* cubic C (#227), +1.6% uniaxial strain along [001]: PBE+D2 hole mass (harmonic mean over directions) 0.342 m_e, energy relative to the unstrained cell 4.642 meV/atom, uniaxial stress, positive in tension 16.55 GPa [measured: unstrained C (diamond, Fd-3m): hole mass = 0.75 m_e (300 K, density-of-states)]
* rhombohedral BGaP$_2$ (#160): GGA-PBEsol hole mass (harmonic mean over directions) 0.260 m_e, shear modulus (Hill average) 80.32 GPa, Young's modulus (Hill average) 194.4 GPa, elastic constant C11 212.0 GPa, elastic constant C12 51.93 GPa
* Rb2SiF6 (Fm-3m), on the lattice of K2SiF6: r²SCAN (remark: doubtful) hole mass (harmonic mean over directions) 6.772 m_e
* wurtzite CdSe (P63mc), at 2 GPa: rSCAN hole mass (harmonic mean over directions) 0.268 m_e [measured: CdSe (P63mc) at ambient pressure: hole mass = 0.6 m_e]